## rhombohedral ScCrAs₂(11-20) (space group R-3m), 5.6 Å thick
SevenNet-l3i5 (machine-learned potential) results
surface energy: 1.02 J/m²